{"formula": "Ti2Ga5", "sg": "#127", "xc": "r²SCAN", "formation energy [eV per atom]": -0.41}